First-principles data

Within DFT-HSE06, the point defect V(In)^0 in tetragonal InAlSb2 (P-4m2) (supercell size: 32 atoms) (remark: doubtful: the k-mesh, or the interpolation on it, may be too coarse) is found to have a net magnetic moment of the simulation cell (spin only) of 3 μ_B and a largest atomic spin magnetic moment of 0.318 μ_B.
Within DFT-HSE06, the point defect Cd(In) (site 2 of 2) in monoclinic Y2ScIn3Se6 (C2/m) (on 1 of 12 sublattice sites) (remark: doubtful) is found to have a net magnetic moment of the simulation cell (spin only) of 1 μ_B.
Sb substituting for S (site 1 of 6) in WVS3Se (P3m1) (1 in 18) was studied in HISS, where its net magnetic moment of the simulation cell (spin only) equals 7.244 μ_B and its largest atomic spin magnetic moment equals 1.208 μ_B.
Within DFT-HSE06, N substituting for B in Co20Al3B6 (Fm-3m) (1 in 6) is found to have a net magnetic moment of the simulation cell (spin only) of 28.33 μ_B and a largest atomic spin magnetic moment of 1.753 μ_B.
Be substituting for Ge in Ag2GeS3 (Cm) (1 in 6) was studied in DFT-r2SCAN (remark: doubtful), where its net magnetic moment of the simulation cell (spin only) equals 0.434 μ_B and its largest atomic spin magnetic moment equals 0.051 μ_B.
Within DFT-r2SCAN, the point defect S(I) (site 2 of 2) in tetragonal Na5BrI4 (I4/mmm) (on 1 of 12 sublattice sites) is found to have a net magnetic moment of the simulation cell (spin only) of 1 μ_B and a largest atomic spin magnetic moment of 0.745 μ_B.
A neutral Ag-on-Co antisite in Mo6CoAg (Pm-3) (32-atom cell) was studied in DFT-r2SCAN (remark: doubtful), where its net magnetic moment of the simulation cell (spin only) equals 6.96 μ_B and its largest atomic spin magnetic moment equals 1.678 μ_B.
The point defect La(Pu) in C15 PuAl2 (on 1 of 16 sublattice sites) was studied in GAM (remark: doubtful: the moment doesn't fit the electron count, so bands are partly filled on this k-mesh), where its net magnetic moment of the simulation cell (spin only) equals 5.282 μ_B and its largest atomic spin magnetic moment equals 5.332 μ_B.
The point defect Si(O) (next to 1 Mg and 2 Mo) in wolframite-type magnesium molybdate (on 1 of 16 sublattice sites) was studied in mTASK, where its net magnetic moment of the simulation cell (spin only) equals 0.000 μ_B and its largest atomic spin magnetic moment equals 0.837 μ_B.
Zn incorporated on the B sublattice in CuBC$_4$N$_4$ (#215) (sublattice concentration 1/4) was studied in DFT-PBEsol, where its net magnetic moment of the simulation cell (spin only) equals 0.999 μ_B and its largest atomic spin magnetic moment equals 0.196 μ_B.
Within r²SCAN+rVV10, Al substituting for Se in beta-InSe (P63/mmc) (1 in 16) (remark: doubtful: the moment doesn't fit the electron count, so bands are partly filled on this k-mesh) is found to have a net magnetic moment of the simulation cell (spin only) of 0.778 μ_B and a largest atomic spin magnetic moment of 0.161 μ_B.
The point defect Cu(i)^0 in monoclinic BaLaF5 (C2/c) (supercell size: 28 atoms) was studied in optB88-vdW, where its net magnetic moment of the simulation cell (spin only) equals 1 μ_B and its largest atomic spin magnetic moment equals 0.451 μ_B.